First-principles data

Within GFN1-xTB (tight binding), ordered Ge₁.₅Si₁₅.₅Ga [Fmm2] (middle impurity pair) is found to have a pair interaction energy E_int (negative values indicate attraction) of -0.080 eV. Within HSE06, Cd2SeTe [P4/nmm] is found to have a computed E_gap of 0.00 eV.